{"formula": "Ag₂AuSe₄TiTl", "sg": "P4̄2m, no. 111", "xc": "MACE-MPA-0 (machine-learned potential)", "lowest optical-branch frequency at the BZ center (negative for an imaginary mode) [cm^-1]": 14.67}
{"formula": "HP-LaPdSn", "case": "under uniaxial strain of +4.5% in the [112̄0] direction, other dimensions fixed", "xc": "PBEsol", "lowest optical-branch frequency at the BZ center (negative for an imaginary mode) [cm^-1]": 67.84}
{"formula": "Hf10PbSi", "sg": "C2/m", "case": "on the lattice of Ti10PbSi", "xc": "r²SCAN", "lowest optical-branch frequency at the BZ center (negative for an imaginary mode) [cm^-1]": 36.18}
{"formula": "CoRuSi₃V", "sg": "R3m, no. 160", "xc": "r²SCAN", "lowest optical-branch frequency at the BZ center (negative for an imaginary mode) [cm^-1]": 158.6}
{"formula": "Cd₂PbSe₄Zn", "sg": "Pm, no. 6", "case": "+2.4% (001) biaxial strain, out-of-plane dimension fixed", "xc": "SevenNet-0 (machine-learned potential)", "lowest optical-branch frequency at the BZ center (negative for an imaginary mode) [cm^-1]": 23.94}
{"formula": "BaLaZn₄", "sg": "F4̄3m, no. 216", "xc": "HSE06", "lowest optical-branch frequency at the BZ center (negative for an imaginary mode) [cm^-1]": 81.55}
{"formula": "AsCuFSr", "sg": "P4/nmm, no. 129", "case": "[100]–[001] shear strain: +3.38%", "xc": "r²SCAN", "lowest optical-branch frequency at the BZ center (negative for an imaginary mode) [cm^-1]": 64.14}
{"formula": "Al₂Ga₃P₆Tl", "sg": "P3m1, no. 156", "xc": "r²SCAN", "lowest optical-branch frequency at the BZ center (negative for an imaginary mode) [cm^-1]": 36.60}
{"formula": "CaMgPt₂Sr", "sg": "Imm2, no. 44", "xc": "PBEsol", "lowest optical-branch frequency at the BZ center (negative for an imaginary mode) [cm^-1]": 81.52}
{"formula": "ordered Ba₀.₅Ca₀.₅Se", "sg": "P6₃/mmc, no. 194", "xc": "SG4", "lowest optical-branch frequency at the BZ center (negative for an imaginary mode) [cm^-1]": 54.13}
{"formula": "Y2WN4", "sg": "Fddd", "case": "on the lattice of La2WN4", "xc": "r²SCAN+D3(BJ)", "lowest optical-branch frequency at the BZ center (negative for an imaginary mode) [cm^-1]": -53.26, "orientationally averaged electronic relative permittivity ε_r,∞": 6.036, "directionally averaged long-wavelength refractive index": 2.457}
{"formula": "Ga₃Mg₃Pt₂Zn", "sg": "P6̄2m, no. 189", "xc": "PBEsol", "lowest optical-branch frequency at the BZ center (negative for an imaginary mode) [cm^-1]": 80.18, "e-ph resistivity at room temperature (I ∥ ab) [μΩ cm]": 12.39, "phonon-limited resistivity along the c axis at room temperature [μΩ cm]": 11.94, "electron-phonon mass enhancement parameter λ": 0.339, "electron mean free path at room temperature [nm]": 12.67}
{"formula": "AsLa₂O₂SbZn₂", "sg": "P4mm, no. 99", "case": "+2.4% (001) biaxial strain, out-of-plane dimension fixed", "xc": "HSE06", "lowest optical-branch frequency at the BZ center (negative for an imaginary mode) [cm^-1]": 43.56}
{"formula": "Ga₂Na₂OSe₃", "sg": "C2, no. 5", "xc": "r²SCAN", "lowest optical-branch frequency at the BZ center (negative for an imaginary mode) [cm^-1]": 64.43, "orientationally averaged electronic relative permittivity ε_r,∞": 4.713, "directionally averaged long-wavelength refractive index": 2.171}
{"formula": "Ga₃In₂N₄Sb", "sg": "Imm2, no. 44", "xc": "PET-MAD-S 1.6 (machine-learned potential)", "lowest optical-branch frequency at the BZ center (negative for an imaginary mode) [cm^-1]": 35.50}
{"formula": "Au3Sn", "sg": "Pmmn", "xc": "HSE06", "lowest optical-branch frequency at the BZ center (negative for an imaginary mode) [cm^-1]": 23.52}
{"formula": "Ti2PtSi2", "sg": "Immm", "xc": "HSE06", "lowest optical-branch frequency at the BZ center (negative for an imaginary mode) [cm^-1]": 129.7}
{"formula": "AlNaSe₂", "sg": "C2, no. 5", "case": "-2.4% [010] uniaxial strain", "xc": "r²SCAN", "lowest optical-branch frequency at the BZ center (negative for an imaginary mode) [cm^-1]": 53.79, "orientationally averaged electronic relative permittivity ε_r,∞": 2.861, "directionally averaged long-wavelength refractive index": 1.691}
{"formula": "AuCdNi₂", "sg": "P4/mmm, no. 123", "case": "-1% [100] uniaxial strain", "xc": "HSE06", "lowest optical-branch frequency at the BZ center (negative for an imaginary mode) [cm^-1]": 81.49}
{"formula": "TaNb3Mo4", "sg": "Pmmm", "xc": "PBEsol", "lowest optical-branch frequency at the BZ center (negative for an imaginary mode) [cm^-1]": 92.92}
{"formula": "Ga₅InP₅Sb", "sg": "P3m1, no. 156", "case": "keeping the InGa₅As₅Sb lattice", "xc": "GFN1-xTB (tight binding)", "lowest optical-branch frequency at the BZ center (negative for an imaginary mode) [cm^-1]": 32.03}
{"formula": "CdK₂O₄Pb", "sg": "P2/m, no. 10", "xc": "SevenNet-l3i5 (machine-learned potential)", "lowest optical-branch frequency at the BZ center (negative for an imaginary mode) [cm^-1]": 69.75}
{"formula": "Cl₆RbSbSr", "sg": "P312, no. 149", "xc": "r²SCAN", "lowest optical-branch frequency at the BZ center (negative for an imaginary mode) [cm^-1]": 19.03}
{"formula": "Ag₂BiIn", "sg": "Pmmn, no. 59", "xc": "PBEsol", "lowest optical-branch frequency at the BZ center (negative for an imaginary mode) [cm^-1]": 21.98}